DFT results

Zr2VC3 [Immm, No. 71] by r2SCAN → ΔEf -0.76 eV atom⁻¹
YGe2NbO8 [I-4m2] by LDA → ΔEf -2.65 eV atom⁻¹
Ga4Al3P3Sb4 [R3m] by PBEsol → ΔEf -0.19 eV atom⁻¹
RbCd4P2As [P4/mmm, No. 123] by HSE06 → ΔEf -0.26 eV atom⁻¹
NaGe2H3O5 [P1, No. 1] by PBEsol → ΔEf -1.24 eV atom⁻¹
Ti4C2GeZn [P-6m2, No. 187] by HSE06 (remark: doubtful: it includes the strain energy of another functional's geometry) → ΔEf -0.80 eV atom⁻¹
PdAu2In [F-43m, No. 216] by r2SCAN → ΔEf -0.28 eV atom⁻¹
Na2CuRhCl6 [R3, No. 146] by HSE06 → ΔEf -1.25 eV atom⁻¹
SrAg2GeS4 [I222, No. 23] by PBEsol → ΔEf -0.77 eV atom⁻¹
LiFe2Si [Fm-3m, No. 225] by HSE06 (remark: doubtful) → ΔEf -0.02 eV atom⁻¹
HfNbSi2C4 [P3m1] by WC → ΔEf -0.02 eV atom⁻¹
Ni2Al2Ge [P-3m1, No. 164] by LDA (remark: doubtful: it includes the strain energy of another functional's geometry) → ΔEf -0.53 eV atom⁻¹
Ti4C2GeAl [P-6m2, No. 187] by HSE06 (remark: doubtful: it includes the strain energy of another functional's geometry) → ΔEf -0.89 eV atom⁻¹
Y4AgAl3 [Pmmm] by SOGGA → ΔEf -0.39 eV atom⁻¹
ScZn2Ga [P4/mmm, No. 123] by PBEsol → ΔEf -0.40 eV atom⁻¹
Y4AsBi3 [Cmmm, No. 65] by rev-vdW-DF2 (remark: doubtful: it includes the strain energy of another functional's geometry) → ΔEf -1.08 eV atom⁻¹